Relaxed structures from a DFT study of Ga on Mo's site at the ⟨100⟩ edge dislocation in Mo (Im-3m)

They can include metastable forms and reference structures, such as a clean host or a free molecule. Learned potentials proposed many of the starting structures, and made any amorphous part.

The defect in the dipole's cell (GaMo587), relaxed in PBEsol with the first 378 atoms held:
588
Lattice="33.1361 0 0 0.0801 30.9729 2.2131 0 0 8.8525" pbc="T T T"
Mo 2.434 0.115 2.214
Mo 15.677 0.063 2.215
Mo 5.752 0.269 2.214
Mo 12.323 0.321 2.215
Mo 9.05 0.395 2.215
Mo 23.997 1.814 2.214
Mo 20.755 1.873 2.214
Mo 27.247 1.895 2.215
Mo 30.522 2.029 2.214
Mo 17.471 2.063 2.214
Mo 0.67 2.172 2.214
Mo 3.99 2.324 2.214
Mo 14.122 2.3 2.215
Mo 7.349 2.524 2.214
Mo 10.694 2.629 2.215
Mo 22.416 4.029 2.215
Mo 25.617 4.036 2.215
Mo 19.206 4.133 2.215
Mo 28.83 4.128 2.214
Mo 15.973 4.303 2.215
Mo 32.056 4.253 2.214
Mo 2.166 4.386 2.214
Mo 5.458 4.538 2.214
Mo 12.685 4.525 2.216
Mo 8.857 4.796 2.215
Mo 24.039 6.228 2.215
Mo 20.884 6.273 2.215
Mo 27.196 6.273 2.215
Mo 17.724 6.394 2.215
Mo 30.359 6.372 2.214
Mo 0.39 6.494 2.215
Mo 3.573 6.622 2.215
Mo 11.289 6.626 2.218
Mo 14.548 6.554 2.215
Mo 6.757 6.777 2.215
Mo 19.416 8.543 2.215
Mo 22.511 8.459 2.215
Mo 25.614 8.457 2.215
Mo 28.721 8.528 2.214
Mo 31.82 8.642 2.214
Mo 16.344 8.687 2.215
Mo 1.76 8.773 2.214
Mo 13.34 8.846 2.216
Mo 4.787 8.926 2.214
Mo 7.712 9.121 2.216
Mo 10.466 9.086 2.216
Mo 21.018 10.728 2.215
Mo 24.078 10.677 2.214
Mo 27.144 10.715 2.214
Mo 30.202 10.817 2.214
Mo 17.98 10.856 2.215
Mo 0.104 10.951 2.214
Mo 14.979 11.032 2.215
Mo 3.113 11.105 2.214
Mo 12.019 11.245 2.215
Mo 6.087 11.284 2.215
Mo 9.059 11.44 2.216
Mo 31.664 13.139 2.214
Mo 1.531 13.295 2.214
Mo 13.554 13.409 2.215
Mo 4.524 13.46 2.214
Mo 7.526 13.598 2.215
Mo 10.556 13.59 2.215
Mo 33.128 15.487 2.214
Mo 2.993 15.645 2.214
Mo 6.005 15.781 2.215
Mo 9.036 15.83 2.215
Mo 12.066 15.757 2.214
Mo 1.456 17.835 2.215
Mo 4.477 17.969 2.215
Mo 10.555 18.044 2.214
Mo 7.514 18.054 2.215
Mo 2.918 20.157 2.215
Mo 5.977 20.26 2.215
Mo 9.043 20.297 2.214
Mo 1.3 22.333 2.214
Mo 4.4 22.446 2.214
Mo 7.506 22.517 2.214
Mo 10.61 22.515 2.213
Mo 2.761 24.602 2.214
Mo 5.925 24.702 2.214
Mo 9.081 24.747 2.214
Mo 1.064 26.721 2.214
Mo 4.29 26.847 2.214
Mo 7.504 26.938 2.214
Mo 10.705 26.945 2.214
Mo 32.45 28.802 2.214
Mo 2.599 28.945 2.214
Mo 5.874 29.08 2.214
Mo 12.366 29.101 2.214
Mo 9.124 29.161 2.214
Mo 30.687 30.859 2.214
Mo 0.778 0.038 4.427
Mo 4.091 0.192 4.427
Mo 13.983 0.196 4.428
Mo 7.407 0.346 4.428
Mo 10.68 0.395 4.428
Mo 22.375 1.824 4.427
Mo 25.617 1.842 4.427
Mo 19.115 1.961 4.427
Mo 28.881 1.958 4.428
Mo 32.161 2.1 4.427
Mo 2.322 2.247 4.427
Mo 15.801 2.174 4.428
Mo 5.661 2.414 4.427
Mo 12.339 2.514 4.428
Mo 9 2.595 4.428
Mo 24.013 4.018 4.428
Mo 20.811 4.069 4.428
Mo 27.222 4.077 4.428
Mo 17.583 4.215 4.428
Mo 30.44 4.188 4.428
Mo 0.538 4.319 4.428
Mo 14.342 4.405 4.428
Mo 3.791 4.456 4.427
Mo 7.144 4.661 4.428
Mo 10.455 4.899 4.429
Mo 22.459 6.238 4.428
Mo 25.615 6.241 4.428
Mo 19.301 6.326 4.428
Mo 28.774 6.317 4.427
Mo 31.938 6.432 4.428
Mo 16.128 6.475 4.428
Mo 1.97 6.557 4.427
Mo 12.932 6.615 4.43
Mo 5.148 6.69 4.428
Mo 8.415 6.878 4.427
Mo 24.06 8.447 4.428
Mo 20.96 8.493 4.428
Mo 27.167 8.486 4.428
Mo 17.872 8.609 4.428
Mo 30.271 8.582 4.427
Mo 0.225 8.705 4.427
Mo 3.281 8.844 4.428
Mo 14.824 8.769 4.429
Mo 11.86 8.926 4.429
Mo 6.259 9.002 4.428
Mo 9.098 9.301 4.43
Mo 22.546 10.692 4.428
Mo 25.611 10.685 4.427
Mo 19.496 10.786 4.428
Mo 28.675 10.76 4.427
Mo 16.474 10.94 4.428
Mo 31.725 10.88 4.427
Mo 1.613 11.026 4.427
Mo 13.495 11.123 4.428
Mo 4.602 11.191 4.428
Mo 7.555 11.398 4.428
Mo 10.557 11.389 4.429
Mo 30.156 13.068 4.427
Mo 0.031 13.216 4.427
Mo 15.046 13.31 4.428
Mo 3.028 13.378 4.427
Mo 6.022 13.54 4.428
Mo 12.062 13.508 4.428
Mo 9.043 13.622 4.428
Mo 31.628 15.407 4.428
Mo 1.492 15.567 4.427
Mo 4.498 15.715 4.428
Mo 7.518 15.821 4.428
Mo 10.553 15.811 4.428
Mo 33.089 17.759 4.428
Mo 2.965 17.906 4.428
Mo 5.994 18.022 4.428
Mo 12.071 18.002 4.427
Mo 9.035 18.062 4.428
Mo 1.396 20.094 4.428
Mo 4.446 20.214 4.428
Mo 7.51 20.289 4.427
Mo 10.575 20.283 4.427
Mo 2.85 22.392 4.428
Mo 5.954 22.488 4.427
Mo 9.06 22.527 4.427
Mo 1.182 24.542 4.427
Mo 4.346 24.657 4.427
Mo 7.506 24.734 4.427
Mo 10.661 24.736 4.427
Mo 32.583 26.655 4.427
Mo 2.68 26.786 4.427
Mo 5.898 26.898 4.427
Mo 12.31 26.905 4.427
Mo 9.107 26.956 4.427
Mo 0.96 28.874 4.427
Mo 4.24 29.016 4.427
Mo 14.005 29.014 4.428
Mo 7.503 29.132 4.427
Mo 10.745 29.151 4.428
Mo 29.029 30.782 4.428
Mo 32.342 30.936 4.427
Mo 2.434 0.115 6.641
Mo 15.677 0.063 6.641
Mo 5.753 0.269 6.64
Mo 12.323 0.321 6.641
Mo 9.05 0.395 6.641
Mo 23.997 1.814 6.641
Mo 20.755 1.873 6.64
Mo 27.247 1.895 6.641
Mo 30.522 2.029 6.641
Mo 17.471 2.063 6.641
Mo 0.67 2.172 6.641
Mo 3.99 2.324 6.64
Mo 14.122 2.3 6.641
Mo 7.349 2.524 6.641
Mo 10.694 2.629 6.641
Mo 22.416 4.029 6.641
Mo 25.617 4.036 6.641
Mo 19.206 4.133 6.641
Mo 28.83 4.128 6.641
Mo 15.973 4.303 6.641
Mo 32.056 4.253 6.641
Mo 2.166 4.386 6.641
Mo 5.458 4.538 6.64
Mo 12.685 4.525 6.642
Mo 8.857 4.797 6.641
Mo 24.039 6.228 6.641
Mo 20.884 6.273 6.641
Mo 27.196 6.273 6.641
Mo 17.724 6.394 6.641
Mo 30.359 6.372 6.64
Mo 0.39 6.494 6.641
Mo 3.573 6.622 6.641
Mo 11.289 6.626 6.643
Mo 14.548 6.554 6.642
Mo 6.757 6.777 6.641
Mo 19.416 8.543 6.641
Mo 22.511 8.459 6.641
Mo 25.614 8.457 6.641
Mo 28.721 8.528 6.641
Mo 31.82 8.642 6.64
Mo 16.344 8.687 6.642
Mo 1.76 8.773 6.64
Mo 13.34 8.846 6.643
Mo 4.787 8.926 6.641
Mo 7.712 9.121 6.642
Mo 10.466 9.086 6.643
Mo 21.018 10.728 6.641
Mo 24.078 10.677 6.641
Mo 27.144 10.715 6.64
Mo 30.202 10.817 6.64
Mo 17.98 10.856 6.641
Mo 0.104 10.951 6.64
Mo 14.979 11.032 6.641
Mo 3.113 11.105 6.64
Mo 12.019 11.245 6.641
Mo 6.087 11.284 6.641
Mo 9.059 11.44 6.642
Mo 31.664 13.139 6.64
Mo 1.531 13.295 6.64
Mo 13.554 13.409 6.641
Mo 4.524 13.46 6.64
Mo 7.526 13.598 6.641
Mo 10.556 13.59 6.641
Mo 33.128 15.487 6.64
Mo 2.993 15.645 6.641
Mo 6.005 15.781 6.641
Mo 9.036 15.83 6.641
Mo 12.066 15.757 6.641
Mo 1.456 17.835 6.641
Mo 4.477 17.969 6.641
Mo 10.555 18.044 6.64
Mo 7.514 18.054 6.641
Mo 2.918 20.157 6.641
Mo 5.977 20.26 6.641
Mo 9.043 20.297 6.64
Mo 1.3 22.333 6.641
Mo 4.4 22.446 6.641
Mo 7.506 22.517 6.64
Mo 10.61 22.515 6.64
Mo 2.761 24.602 6.641
Mo 5.925 24.702 6.64
Mo 9.081 24.747 6.64
Mo 1.064 26.721 6.64
Mo 4.29 26.847 6.64
Mo 7.504 26.938 6.64
Mo 10.705 26.945 6.64
Mo 32.45 28.802 6.641
Mo 2.599 28.945 6.64
Mo 5.874 29.08 6.64
Mo 12.366 29.101 6.641
Mo 9.124 29.161 6.64
Mo 30.687 30.859 6.641
Mo 0.778 0.038 8.854
Mo 4.091 0.192 8.854
Mo 13.983 0.196 8.854
Mo 7.407 0.346 8.854
Mo 10.68 0.395 8.855
Mo 22.375 1.824 8.854
Mo 25.617 1.842 8.854
Mo 19.115 1.961 8.854
Mo 28.881 1.958 8.855
Mo 32.161 2.1 8.854
Mo 2.322 2.247 8.854
Mo 15.801 2.174 8.855
Mo 5.661 2.414 8.854
Mo 12.339 2.514 8.855
Mo 9 2.595 8.855
Mo 24.013 4.018 8.855
Mo 20.811 4.069 8.854
Mo 27.222 4.077 8.854
Mo 17.583 4.215 8.854
Mo 30.44 4.188 8.854
Mo 0.538 4.319 8.854
Mo 14.341 4.405 8.855
Mo 3.791 4.456 8.854
Mo 7.144 4.661 8.855
Mo 10.456 4.897 8.856
Mo 22.459 6.238 8.855
Mo 25.615 6.241 8.855
Mo 19.301 6.326 8.855
Mo 28.774 6.317 8.854
Mo 31.938 6.432 8.855
Mo 16.128 6.475 8.855
Mo 1.97 6.557 8.854
Mo 12.932 6.615 8.857
Mo 5.148 6.69 8.855
Mo 8.415 6.878 8.854
Mo 24.06 8.447 8.855
Mo 20.96 8.493 8.855
Mo 27.167 8.486 8.854
Mo 17.872 8.609 8.855
Mo 30.271 8.582 8.854
Mo 0.225 8.705 8.854
Mo 3.281 8.844 8.854
Mo 14.824 8.769 8.856
Mo 11.86 8.926 8.856
Mo 6.259 9.002 8.855
Mo 9.098 9.301 8.856
Mo 22.546 10.692 8.854
Mo 25.611 10.685 8.854
Mo 19.496 10.786 8.855
Mo 28.675 10.76 8.854
Mo 16.474 10.94 8.855
Mo 31.725 10.88 8.854
Mo 1.613 11.026 8.854
Mo 13.495 11.123 8.855
Mo 4.602 11.192 8.854
Mo 7.555 11.398 8.854
Mo 10.557 11.389 8.855
Mo 30.156 13.068 8.854
Mo 0.031 13.216 8.854
Mo 15.046 13.31 8.855
Mo 3.028 13.378 8.854
Mo 6.022 13.54 8.855
Mo 12.062 13.508 8.855
Mo 9.043 13.622 8.855
Mo 31.628 15.407 8.854
Mo 1.492 15.567 8.854
Mo 4.498 15.715 8.855
Mo 7.518 15.821 8.855
Mo 10.553 15.811 8.854
Mo 33.089 17.759 8.855
Mo 2.965 17.906 8.854
Mo 5.994 18.022 8.855
Mo 12.071 18.002 8.854
Mo 9.035 18.062 8.854
Mo 1.396 20.094 8.855
Mo 4.446 20.214 8.854
Mo 7.51 20.289 8.854
Mo 10.575 20.283 8.854
Mo 2.85 22.392 8.854
Mo 5.954 22.488 8.854
Mo 9.06 22.527 8.854
Mo 1.182 24.542 8.854
Mo 4.346 24.657 8.854
Mo 7.506 24.734 8.854
Mo 10.661 24.736 8.853
Mo 32.583 26.655 8.854
Mo 2.68 26.786 8.854
Mo 5.898 26.898 8.854
Mo 12.31 26.905 8.854
Mo 9.107 26.956 8.854
Mo 0.96 28.874 8.854
Mo 4.24 29.016 8.854
Mo 14.005 29.014 8.854
Mo 7.503 29.132 8.854
Mo 10.745 29.151 8.854
Mo 29.029 30.782 8.854
Mo 32.342 30.936 8.854
Mo 22.567 12.93 2.214
Mo 25.609 12.923 2.214
Mo 19.54 13.035 2.215
Mo 28.644 13.009 2.214
Mo 16.539 13.212 2.215
Mo 24.088 15.142 2.214
Mo 21.054 15.209 2.214
Mo 27.117 15.198 2.214
Mo 30.128 15.333 2.214
Mo 18.05 15.381 2.214
Mo 15.062 15.582 2.214
Mo 22.566 17.363 2.214
Mo 25.587 17.388 2.214
Mo 19.565 17.55 2.213
Mo 28.587 17.524 2.215
Mo 31.584 17.682 2.215
Mo 16.584 17.762 2.214
Mo 13.582 17.937 2.214
Mo 24.042 19.536 2.213
Mo 21.094 19.675 2.214
Mo 27.006 19.72 2.214
Mo 18.147 19.941 2.213
Mo 29.991 19.875 2.215
Mo 33.01 20.023 2.215
Mo 15.146 20.12 2.214
Mo 12.105 20.247 2.213
Ga 22.611 21.882 2.213
Mo 25.292 21.896 2.213
Mo 19.873 22.122 2.212
Mo 28.292 22.053 2.215
Mo 31.348 22.2 2.214
Mo 16.812 22.283 2.213
Mo 13.715 22.431 2.214
Mo 26.363 24.204 2.214
Mo 29.546 24.349 2.214
Mo 18.593 24.414 2.213
Mo 21.896 24.411 2.211
Mo 32.729 24.478 2.214
Mo 15.408 24.577 2.214
Mo 12.24 24.701 2.214
Mo 24.322 26.179 2.214
Mo 20.448 26.433 2.213
Mo 27.676 26.439 2.215
Mo 30.957 26.585 2.214
Mo 17.16 26.666 2.214
Mo 13.92 26.838 2.214
Mo 22.436 28.341 2.214
Mo 25.784 28.462 2.214
Mo 18.988 28.673 2.214
Mo 29.138 28.652 2.215
Mo 15.649 28.909 2.214
Mo 20.798 30.649 2.214
Mo 24.071 30.58 2.214
Mo 27.371 30.708 2.215
Mo 17.447 30.908 2.214
Mo 24.088 12.912 4.427
Mo 21.051 12.97 4.428
Mo 27.128 12.956 4.428
Mo 18.036 13.115 4.429
Mo 22.57 15.159 4.429
Mo 25.605 15.161 4.425
Mo 19.551 15.291 4.425
Mo 28.623 15.265 4.427
Mo 16.558 15.486 4.428
Mo 13.566 15.676 4.428
Mo 21.058 17.448 4.429
Mo 24.079 17.351 4.429
Mo 27.091 17.451 4.424
Mo 30.087 17.603 4.428
Mo 18.076 17.66 4.425
Mo 15.085 17.856 4.427
Mo 22.559 19.564 4.422
Mo 25.543 19.605 4.432
Mo 19.622 19.836 4.432
Mo 28.503 19.793 4.424
Mo 16.649 20.035 4.423
Mo 31.501 19.95 4.427
Mo 13.626 20.19 4.427
Mo 23.963 21.727 4.416
Mo 21.259 22.007 4.45
Mo 26.822 21.984 4.415
Mo 29.826 22.13 4.424
Mo 18.31 22.204 4.416
Mo 32.891 22.267 4.427
Mo 15.256 22.365 4.423
Mo 12.163 22.482 4.426
Mo 27.978 24.282 4.427
Mo 20.21 24.351 4.431
Mo 31.152 24.414 4.429
Mo 17.003 24.495 4.423
Mo 13.824 24.647 4.427
Mo 22.681 26.066 4.411
Mo 26.002 26.327 4.43
Mo 29.334 26.517 4.427
Mo 18.787 26.56 4.428
Mo 15.542 26.756 4.427
Mo 20.783 28.45 4.421
Mo 24.127 28.38 4.424
Mo 27.469 28.566 4.428
Mo 30.802 28.728 4.427
Mo 17.321 28.798 4.429
Mo 22.44 30.577 4.426
Mo 25.715 30.631 4.429
Mo 19.138 30.777 4.429
Mo 24.742 24.122 4.453
Mo 22.568 12.928 6.641
Mo 25.609 12.924 6.64
Mo 19.54 13.036 6.641
Mo 28.645 13.007 6.64
Mo 16.538 13.21 6.641
Mo 24.087 15.144 6.64
Mo 21.057 15.211 6.64
Mo 27.115 15.203 6.64
Mo 30.126 15.334 6.641
Mo 18.054 15.386 6.641
Mo 15.066 15.582 6.64
Mo 22.567 17.39 6.64
Mo 25.591 17.389 6.64
Mo 28.59 17.524 6.641
Mo 19.563 17.554 6.64
Mo 31.586 17.682 6.641
Mo 16.58 17.763 6.64
Mo 13.58 17.936 6.64
Mo 24.058 19.548 6.64
Mo 21.09 19.704 6.64
Mo 27.021 19.706 6.641
Mo 18.14 19.942 6.64
Mo 29.997 19.874 6.641
Mo 33.013 20.023 6.642
Mo 15.142 20.119 6.64
Mo 12.104 20.247 6.64
Mo 22.632 21.827 6.638
Mo 25.393 21.859 6.641
Mo 28.319 22.05 6.641
Mo 19.764 22.123 6.638
Mo 31.352 22.199 6.641
Mo 16.78 22.286 6.639
Mo 13.711 22.432 6.64
Mo 26.371 24.2 6.64
Mo 21.848 24.328 6.637
Mo 29.548 24.348 6.641
Mo 18.584 24.416 6.639
Mo 32.729 24.478 6.64
Mo 15.405 24.578 6.64
Mo 12.24 24.701 6.64
Mo 24.26 26.191 6.641
Mo 20.463 26.438 6.639
Mo 27.675 26.44 6.641
Mo 30.959 26.586 6.641
Mo 17.154 26.667 6.64
Mo 13.918 26.84 6.64
Mo 22.429 28.346 6.64
Mo 25.776 28.456 6.641
Mo 19.005 28.666 6.64
Mo 29.137 28.651 6.641
Mo 15.653 28.908 6.641
Mo 20.799 30.648 6.64
Mo 24.071 30.58 6.64
Mo 27.37 30.707 6.641
Mo 17.446 30.909 6.64
Mo 21.058 17.448 8.85
Mo 25.543 19.605 8.849
Mo 19.622 19.836 8.847
Mo 21.26 22.006 8.826
Mo 24.743 24.122 8.831
Mo 20.21 24.352 8.846
Mo 24.088 12.912 8.853
Mo 21.051 12.97 8.854
Mo 27.128 12.956 8.852
Mo 18.036 13.115 8.853
Mo 22.57 15.159 8.852
Mo 25.605 15.161 8.856
Mo 19.551 15.291 8.856
Mo 28.622 15.265 8.853
Mo 16.558 15.486 8.853
Mo 13.567 15.677 8.853
Mo 24.079 17.351 8.852
Mo 27.091 17.451 8.857
Mo 30.087 17.603 8.854
Mo 18.076 17.66 8.855
Mo 15.086 17.856 8.854
Mo 22.559 19.564 8.857
Mo 28.503 19.793 8.857
Mo 31.501 19.95 8.855
Mo 16.649 20.035 8.856
Mo 13.626 20.19 8.853
Mo 23.962 21.729 8.864
Mo 26.822 21.983 8.866
Mo 29.826 22.13 8.858
Mo 18.31 22.204 8.862
Mo 32.891 22.267 8.855
Mo 15.256 22.364 8.857
Mo 12.163 22.482 8.854
Mo 27.977 24.282 8.854
Mo 31.152 24.414 8.853
Mo 17.003 24.495 8.856
Mo 13.825 24.648 8.852
Mo 22.682 26.066 8.868
Mo 26.002 26.327 8.851
Mo 29.334 26.517 8.854
Mo 18.786 26.56 8.851
Mo 15.543 26.756 8.854
Mo 20.783 28.449 8.859
Mo 24.128 28.38 8.856
Mo 27.469 28.566 8.854
Mo 30.802 28.728 8.855
Mo 17.321 28.797 8.851
Mo 22.44 30.577 8.854
Mo 25.715 30.631 8.852
Mo 19.138 30.777 8.852
